First-principles data

[r2SCAN meta-GGA] (10-12) twin boundary in WC-type WC: minimum C-C distance = 1.48 angstrom, minimum C-W distance = 2.01 angstrom, minimum W-W distance = 2.81 angstrom
[r2SCAN meta-GGA] the Σ67 (337)[1-10] symmetric tilt grain boundary in diamond-cubic C (remark: a lower structure may exist): shortest C-C distance = 1.45 angstrom
[r2SCAN meta-GGA] Σ17 (223)[1-10] symmetric tilt grain boundary in rock-salt TaC: minimum C-C distance = 1.57 angstrom, minimum C-Ta distance = 2.07 angstrom, minimum Ta-Ta distance = 2.63 angstrom